Compound & Case & Method & Remark & I 3d5/2 binding energy shift relative to I bonded to Hf in gas-phase HfI$_4$ [eV] \\
\hline
hydroxylated monoclinic ZrO$_2$($\bar{1}$11) surface (4.5 bridging OH/nm²) & I atom (bonded to Hf, and to Zr of the surface; accepting an H bond from O; one of 2 alike) of intact adsorbed HfI4, 0.75 nm⁻² coverage & PBEsol ΔSCF on r²SCAN+rVV10 geometries & not checked against measurements; a bond of the surface opens & -2.26 \\